We ran optB86b-vdW+SOC on Ba$_{2}$HfFeO$_{6}$ [Fm-3m] and found that its magnetization M is 0.2 Bohr magnetons per atom.

We ran LC-ωPBE on FeF$_{4}$ [Cmmm] (ε = +1.5% along [100], all other strain components zero) (remark: not the ground state) and found that its magnetization M is 0.0 Bohr magnetons per atom.

When Co$_{2}$Mn$_{3}$O$_{8}$ [P6$_{3}$mc] is calculated with HSE (remark: not the ground state; doubtful: the cells may be in different spin or electronic states, so their differences needn't come from the stated change), the magnetization M is 0.8 Bohr magnetons per atom.

When TiRuNiAl [F-43m] (in the TiRuRhAl lattice) is calculated with LDA, the magnetization M is 0.0 Bohr magnetons per atom.

We ran optB86b-vdW on Zr$_{3}$CoNi$_{2}$Zn$_{3}$ [P-62m] and found that its magnetization M is 0.0 Bohr magnetons per atom.

When D03 Fe$_{3}$Ga [Fm-3m] is calculated with HSE, the magnetization M is 2.2 Bohr magnetons per atom.

When FeCuN [P4/nmm] (at 4 GPa) is calculated with r²SCAN, the magnetization M is 1.2 Bohr magnetons per atom.

We ran LDA on HfV3S3Se5 [P3m1] and found that its magnetization M is 0.2 Bohr magnetons per atom.

We ran WC on Fr$_{2}$MoAgCl$_{6}$ [Fm-3m] (in the Fr$_{2}$MoAgBr$_{6}$ lattice) and found that its magnetization M is 0.3 Bohr magnetons per atom.

When Y$_{2}$ScRh$_{3}$Ni$_{6}$ [C2/m] is calculated with r2SCAN+rVV10, the magnetization M is 0.3 Bohr magnetons per atom.

We ran r²SCAN on TbSH [P4/nmm] and found that its magnetization M is 2.0 Bohr magnetons per atom.

When MnSi$_{4}$ [Im-3m] (in the MnGe$_{4}$ lattice) is calculated with PBEsol+SOC, the magnetization M is 0.5 Bohr magnetons per atom.